When neutral antisite Ti on the Hf sublattice in a sheet of Hf1 S6 Sn1 Ti1 (simulation box of 36 atoms) is calculated with hybrid DFT (HSE06) (remark: doubtful), the electron affinity is 5.64 eV.